| Crystal | Symmetry | Case | Method | Remark | Result |
|---|---|---|---|---|---|
| gaseous Zr(OiPr)2 | - | name: diisopropoxozirconium | binary-encounter-Bethe (BEB) theory on G0W0 levels//ωB97X-D3(BJ) | not checked against measurements; a ground state's spin is unsure; spin-contaminated | electron-impact ionization rate constant (Maxwellian EEDF, T$_e$ = 2 eV) 3.1e-15 m³/s; electron-impact ionization rate constant (Maxwellian EEDF, T$_e$ = 3 eV) 1.3e-14 m³/s; electron-impact ionization rate constant (Maxwellian EEDF, T$_e$ = 5 eV) 5.4e-14 m³/s; electron-impact ionization rate constant (Maxwellian EEDF, T$_e$ = 10 eV) 2.2e-13 m³/s |
| non-crystalline In–Ga–Zn oxide with [In]:[Ga]:[Zn] = 2:1:1 | - | In atom (bonded to 6 O; 3.20 Å from the defect) at interstitial H (charge +1; as a hydroxyl; nearest metals In at 2.5 Å, In at 2.5 Å, Ga at 2.5 Å, Ga at 2.5 Å and In at 2.9 Å) | LAK on r2SCAN geometries | such values missed their lab check, which had only other elements; a learned potential made the glass; the sign means little, as η is near 1 | ¹¹⁵In quadrupolar coupling constant C_Q 195 MHz |
| fluorinated α-Al2O3(0001), with 15.3 bridging F per nm², then modified (O replaced by 2 F: 2.9 per nm²) | - | recoil ejection of AlF from the surface, kick along the outward normal to the group AlF as a whole, which has 5 Al-F bonds to the surface and whose Al lies 1.35 Å below the highest atom, 1.37 nm² cell at 0 K | HSE06 on r2SCAN geometries | not checked against measurements | unrelaxed removal energy of neutral AlF (all atoms fixed) 13.99 eV |
| GaN | - | pair made of a lithium substitutional on gallium and fluorine at an interstitial site ($\mathrm{Li_{Ga}}$–$\mathrm{F_{i}}$), spin state with total moment 1 μB for defect charge -2 and 0 μB for defect charge -3 | HSE | the pair isn't bound at some charges | configuration coordinate displacement ΔQ for the -2/-3 transition 2.70 amu^½ Å; maximum displacement of any atom between the q = -2 and q = -3 geometries 0.37 angstrom |
| surface reaction ZrF$_4$* + AlI$_3$* → AlFI$_3$* + ZrF$_3$* on an Al-terminated (110) slab of D0_23 ZrAl$_3$ | - | - | rev-vdW-DF2 | this method missed its lab check; close to its periodic image, so may depend on the cell's size; further bonds break past the saddle; the top lies below the separated reactants or products | reaction barrier referenced to the separately adsorbed reactants 1.30 eV |
| Si(100)-(2×1), with one H on each dimer atom | - | one impact of a neutral 15 eV Ar atom, incident along the normal, aimed at a point 0.1 Å from the middle of the widest gap between the top atoms, on a line that passes 1.91 Å from Si 1.2 Å below the top and 0.15 Å from Si 2.5 Å below the top, slab at 0 K, depths below the host's highest atom, negative above it | r2SCAN molecular dynamics | one trajectory, not a mean | projectile depth position (t = 50.3 fs) 0.86 angstrom; projectile depth position (t = 59.1 fs) 1.08 angstrom; projectile depth position (t = 142.7 fs) 1.01 angstrom; projectile depth position (t = 268.1 fs) 0.24 angstrom; projectile depth position (t = 382.5 fs) -1.46 angstrom; projectile depth position (t = 448.5 fs) -2.70 angstrom |
| Mo(CO)6(ads) → Mo(CO)5(ads) + CO(ads) on Mo5Si3(110) with Si termination | - | - | harmonic transition-state theory on RPBE//rev-vdW-DF2 | a ligand is bound by another atom than usual | 300 °C reverse rate constant per site at unit coverages, log10(k/s⁻¹) -10.3 |
| monoclinic HfO$_2$ | - | pair made of a tin substitutional on hafnium and an oxygen interstitial ($\mathrm{Sn_{Hf}}$–$\mathrm{O_{i}}$), charge -1, spin 1/2, about C1 symmetry, nucleus: Hf with 7 O at 2.04 to 2.25 Å, 3.19 Å from the atom with the most spin | HSE | this charge is never the stable one; the isotropic part lacks core polarization | ¹⁷⁷Hf principal hyperfine coupling constant (smallest in magnitude) -10.1 MHz; ¹⁷⁷Hf HFC principal value A$_{ii}$ (second largest in magnitude) -10.3 MHz; hafnium-177 hyperfine interaction tensor eigenvalue farthest from zero -11.3 MHz |
| a-InGaO (In:Ga = 1:5) | - | Ga atom (bonded to 5 O at 1.89 to 1.97 Å), undefected host, quenched structure no. 4 | r2SCAN with semicore states | such values missed their lab check; a learned potential made the glass | ⁷¹Ga quadrupole coupling C_Q (eQV_zz/h) 20.9 MHz |
| O vacancy with added F near the interface of orthorhombic Hf$_{0.5}$Zr$_{0.5}$O$_2$(100) on amorphous Al$_2$O$_3$ | - | at a depth of 0.7 Å in amorphous Al$_2$O$_3$ from interface 1 | r²SCAN | one site in one model; a lower structure may be missing; not checked against measurements | binding energy (positive if bound) relative to a free F atom (Fermi level at the VBM of orthorhombic Hf0.5Zr0.5O2) 3.49 eV; binding energy (positive if bound) relative to a free F atom (Fermi level at mid-gap of orthorhombic Hf0.5Zr0.5O2) 5.72 eV |
| Si–N bond scission by NH$_4$⁺/HF$_2$⁻ in water for the Si(OH)F$_2$-NHSiH$_3$ cluster model of silicon nitride | - | 3 extra explicit H2O, [preassociated etchant] = 1 M, associative mechanism | ωB97M-V/SMD//B3LYP-D4 | this method missed its lab check; the change with temperature is unreliable; ωB97M-V's Si-N barriers are far below those from measured etch rates | Gibbs energy of activation at 80 °C taken as the largest increase from the reactants or any preceding minimum 37.5 kJ/mol; log10 of the Eyring rate constant per bond (s⁻¹) at 80 °C and 1 M preassociated etchant 7.3 |
| Ni-substituting Ti at the [001] symmetric tilt Σ5 (210) grain boundary in CsCl-type NiAl | - | most stable site, solute coverage of 1 atom per 0.73 nm² | r²SCAN | - | distance between the titanium solute and its closest nickel neighbor 2.37 angstrom; distance between the titanium solute and its closest aluminum neighbor 2.60 angstrom; atomic magnetic moment of the Ti solute, Hirshfeld partitioning 0.00 Bohr magnetons; Voronoi volume of the Ti solute 13.5 Å3 |
| non-crystalline In–Ga–Zn oxide with [In]:[Ga]:[Zn] = 3:2:1 | - | O atom (bonded to 3 Ga; to 1 In and 2 Ga without the defect; 1.95 Å from the defect) at interstitial H (charge -1; as a hydroxyl; nearest metals Ga at 2.4 Å, Ga at 2.5 Å, In at 2.6 Å, In at 2.9 Å and Ga at 3.3 Å) | r²SCAN | such values missed their lab check; a learned potential made the glass; metals trap two of the electrons, and in HSE06 such forms are almost never as stable as charge +1 | ¹⁷O QCC (C_Q) 3.78 MHz; asymmetry parameter of the nuclear quadrupole interaction 0.71 |
| 4H-SiC(11-20), clean before adsorbing 3.7 S nm⁻² | - | removal of one surface atom as Si(g), 1.07 nm² supercell | RPBE//r2SCAN+rVV10 | not checked against measurements; an upper bound | energy required for removal at the least strongly held site found, any ligands being taken from the surface 7.46 eV |
| gas-phase oxidative addition of Si$_2$H$_6$ to the Ir amidinate Ir(Me-amd)(CO)$_2$ to give Ir(Me-amd)(SiH$_3$)$_2$(CO)$_2$ | - | Me-amd: N,N'-dimethylacetamidinate | ωB97X-D3(BJ) | - | silicon–silicon distance for the ruptured bond in the reaction product 3.14 angstrom; product-state Si–Si bond order from Mayer analysis (bond broken in the reaction) 0.13; interatomic distance of the shorter new Ir-Si bond in the product 2.37 angstrom; Ir-Si Mayer bond order of the shorter new bond in the product 0.87; d(Ir-Si), longer new bond, product 2.39 angstrom; MBO(Ir-Si), longer new bond, product 0.79 |
| TaC | Fm-3m | dissolved Os, chemical-potential range limited by precipitation of the pure elements or by vacancies forming spontaneously, without other compounds as competing phases | PBEsol on r2SCAN geometries | not checked against measurements | activation energy for interstitial diffusion at equilibrium under Ta-rich conditions, referenced to the most stable site 8.59 eV; activation energy for interstitial diffusion at equilibrium under C-rich conditions, referenced to the most stable site 9.02 eV |
| V$_2$AlC | P6$_3$/mmc | interstitial boron ($\mathrm{B_{i}}$) diffusion, [001] direction, where diffusivity is lowest | r2SCAN + harmonic transition-state theory | not checked against measurements; most of the impurity would be trapped at vacancies, so a measured diffusivity would be lower | common logarithm of the diffusion constant in m² s⁻¹ at 100 °C -43.2; common logarithm of the diffusion constant in m² s⁻¹ at 400 °C -26.5; common logarithm of the diffusion constant in m² s⁻¹ at 800 °C -18.8; diffusion E$_a$ (local Arrhenius slope, 400 °C) 2.77 eV; base-10 logarithm of the Arrhenius prefactor for diffusion in m²/s at 400 °C -5.8 |
| bare β-Ga2O3(010) | - | ligand transfer O* + Hhfac → O-H* + hfac*, which hands hfac to a top Ga atom (originally bonded to 3 O), 1.37 nm² cell | HSE06-D3(BJ)//r2SCAN+rVV10 | not checked against measurements; the surface is metastable, as it has a lower form | reaction energy relative to the separated reactants, surface in its most stable configuration found -3.41 eV |
| lone Ta atom adsorbed on Cu(100) with both in-plane lattice constants expanded by 3% | - | - | transition-state theory on r2SCAN+rVV10 | not checked against measurements; the adatom is metastable, as it's lower once it enters or rearranges the surface; functionals disagree on its spin | surface-diffusion hop rate per path, lowest-barrier direction, 25 °C 2.8 s⁻¹; surface-diffusion hop rate per path, lowest-barrier direction, 100 °C 690 s⁻¹; surface-diffusion hop rate per path, lowest-barrier direction, 250 °C 370000 s⁻¹; surface-diffusion hop rate per path, lowest-barrier direction, 400 °C 1.2e+07 s⁻¹ |
| SnS-type monolayer SiGeSe$_2$ with Si and Se in the upper half and Ge and Se in the lower half | - | paraelectric reference structure, own optimized lattice constants | r2SCAN+rVV10 | not checked against measurements; the gap closes away from the polar form, so it's sensitive to the k-mesh | energy difference ΔE relative to the polar phase 213.78 meV per 4-atom cell |
| HfZrO$_4$ | P2$_1$ | rhenium substitutional on zirconium ($\mathrm{Re_{Zr}}$), chemically ordered alloy, elemental reservoirs (Δμ$_i$ = 0 for all species) | HSE | an unsure finite-size correction; a hybrid suits this metal reservoir poorly; not checked against measurements | formation energy (charge -5, Fermi level at VBM) 31.77 eV |
| non-crystalline In–Ga–Zn oxide with [In]:[Ga]:[Zn] = 5:1:3 | - | O atom (bonded to 1 In, 1 Ga and 2 Zn; 3.43 Å from the defect) at interstitial H (charge +1; as a hydroxyl; nearest metals Zn at 2.3 Å, Zn at 2.4 Å, Zn at 2.6 Å, In at 2.8 Å and Zn at 3.0 Å) | r²SCAN | such values missed their lab check; a learned potential made the glass | ¹⁷O QCC (C_Q) 2.97 MHz; asymmetry parameter of the nuclear quadrupole interaction 0.53 |
| CuAl2 | I4/mcm | free-standing 1.12 nm thick (101) film, 18 atomic layers, both faces Al-terminated and cut 0.34 Å above the next Cu layer, with 4.3 Cl atoms/nm² adsorbed in an ordered layer on the top face, 300 K, current along [1-1-1], by projection on atomic spheres | r²SCAN | - | ballistic conductance projected onto the Cl adsorbate, normalized to the total 1.6 %; fraction of the ballistic conductance carried by layer 1 from the top (Al) 2.0 %; fraction of the ballistic conductance carried by layer 2 from the top (Cu) 7.7 %; fraction of the ballistic conductance carried by layer 3 from the top (Al) 3.9 %; fraction of the ballistic conductance carried by layer 4 from the top (Al) 3.7 %; fraction of the ballistic conductance carried by layer 5 from the top (Cu) 8.8 % |
| threefold-coordinated Si atom (C_3≡Si•) near the interface of SiO$_2$ on polar 4H-SiC faces | - | 0.8 Å into the 4H-SiC from interface 1, the Si face, (0001), of 4H-SiC against SiO2, total charge +1, reaction: Si-H → H in one of that atom's back bonds | r²SCAN | one path at one site in one model; an end point may not be fully relaxed; the same calculation in HSE06 missed its lab check | energy of the transition state relative to the neutral passivated site alone and a hole at the valence edge of 4H-SiC 2.19 eV; energy of the final state relative to the neutral passivated site alone and a hole at the valence edge of 4H-SiC 2.11 eV |
| amorphous In-Ga-Zn oxide (In:Ga:Zn = 1:3:2) | - | Zn atom (bonded to 4 O; to 5 O without the defect; 2.38 Å from the defect) at an O vacancy (charge +2; the missing O was bonded to 1 In, 2 Ga and 1 Zn; nearest metals In at 2.0 Å, Ga at 2.3 Å, Zn at 2.4 Å, Ga at 2.4 Å and In at 2.7 Å) | r²SCAN | such values missed their lab check; a learned potential made the glass; includes a lasting rearrangement of the glass | ⁶⁷Zn C_Q 28.1 MHz; asymmetry parameter of the nuclear quadrupole interaction 0.39 |
| zinc-blende GaP | F-43m | N on P's site next to a vacancy of Ga, charge -1, spin 1, about C3v symmetry, nucleus: Ga with 4 P at 2.36 to 2.37 Å, 4.6 Å from the atom with the most spin, mean of 6 alike | HSE | the isotropic part lacks core polarization | principal value of A(⁶⁹Ga) closest to zero -4.04 MHz; ⁶⁹Ga principal hyperfine coupling constant (second largest in magnitude) -4.21 MHz; largest-magnitude principal value of the ⁶⁹Ga hyperfine tensor -4.48 MHz |
| amorphous In-Ga-Zn oxide (In:Ga:Zn = 4:1:1) | - | O atom (neighbours In at 2.03 Å (which has 4 O), Zn at 2.07 Å (5 O), In at 2.08 Å (5 O); 2.81 Å from the defect) at an O vacancy (charge 0; the missing O was bonded to 4 In; nearest metals In at 2.0 Å, In at 2.1 Å, In at 2.5 Å, In at 2.7 Å and Ga at 3.4 Å) | HSE06 on r2SCAN geometries | such values missed their lab check; a learned potential made the glass | ¹⁷O QCC (C_Q) 6.22 MHz; asymmetry parameter of the nuclear quadrupole interaction 0.50 |
| pristine bixbyite-type Y$_2$O$_3$(111) | - | C atom (in C2H5S; bonded to 2 H, C and S) of reacted EtSH (split into C2H5S (on Y) and H (on O)), adsorption density 0.52 nm⁻² | PBEsol ΔSCF on r2SCAN+rVV10 geometries | its lab check passed, but had no case like this; other products may be lower | C 1s core-level binding energy (CLBE, from the surface's pre-adsorption vacuum level, aligned to one measured peak) 290.18 eV |
| SiH3(NMe2) adsorbed on AlN(10-10), with one NH2 on each top Al and one H on each top N | - | coverage 1.08 × 10¹⁴ cm⁻², molecular state | r2SCAN+rVV10 | - | Bader charge on the adsorbate (net, positive for electron loss) -0.01 e; ΔE$_{vac}$ on adsorption -0.15 eV |
| diamond-cubic Ge | Fd-3m | B on Ge's site next to S on Ge's site, at the measured lattice, charge 0, spin 1/2, about Cs symmetry, nucleus: Ge with 4 Ge at 2.44 to 2.45 Å, 6.1 Å from the atom with the most spin | r2SCAN on HSE06 geometries | the isotropic part lacks core polarization | a$_{iso}$(⁷³Ge) -12.9 MHz; ⁷³Ge dipolar hyperfine constant T (A∥ = a$_{iso}$ + 2T) -1.36 MHz |
| YAG (Y3Al5O12) | Ia-3d | Ba on Al's site, on the 24d site with 4 O neighbours at a mean 1.77 Å, in the growth that favours it most, with chemical potentials relative to the elements of -5.18 eV for Ba and -6.85 eV for Al | r2SCAN with HSE06 band edges | a lower state may be missing; not converged with the cell's size; not checked against measurements | formation energy (charge -1, Fermi level at VBM) 7.96 eV; defect formation energy with E$_F$ halfway between the VBM and CBM 4.83 eV |
| orthorhombic antipolar ZrO$_2$ (space group No. 61, Pbca) containing uncompensated oxygen vacancies on 3.12% of the O sublattice | - | clamping: polar-phase (001) plane at +2% biaxial strain, orientation: lowest in energy for this phase, cell: Zr$_{32}$O$_{62}$ | LDA | not checked against measurements | relative energy with respect to the ferroelectric Pca2_1 film -18.4 meV per formula unit |